First-principles data

compound; space group; system; theory; result; expt.
wurtzite Si0.5Ge0.5; -; -2.4% uniaxial deformation along [0001]; GW (G0W0@PBE); theoretical band gap 0.54 eV; Si0.5Ge0.5 (alloy, amorphous): optical gap = 1.45 eV (film, hydrogenated a-Si,Ge:H, about 50 at.% Ge, glow discharge, Tauc plot)
PdCo3; Pm-3m; -; MACE-MPA-0 (machine-learned potential); "G_VRH 101.2 GPa; aggregate Young's modulus Y (VRH) 257.4 GPa; elastic constant C11 282.4 GPa; elastic constant C12 141.2 GPa; elastic constant C44 128.7 GPa; VRH Poisson's ratio 0.272"; -